HSE06 run on orthorhombic MnSeO3 (manganese(II) selenite) (Pnma) (remark: not the ground state) finished: largest local spin magnetic moment μ_spin = 4.600 μ_B; vs experiment: ordered moment 4.64 μB (perovskite, for Mn, 2.6 K, neutron powder diffraction)
PBE run on orthorhombic AlCu (Pmmn) finished: density of states within about 0.2 eV of the Fermi energy = 0.255 states/eV per atom, mean magnitude of the group velocity on the Fermi surface = 8.449 10⁵ m/s